DFT results

Q: What does DFT-r2SCAN give for Sn at the Σ9 (221)[11̄0] symmetric tilt boundary in face-centred cubic Rh (substituting for Rh, 2.31 solute atoms per nm²)?
A: The nearest-neighbor Sn-Rh distance (shortest) is 2.69 Å, the net Bader charge of the Sn solute atom is 0.86 e and the expansion normal to the boundary relative to the clean boundary is 0.09 Å.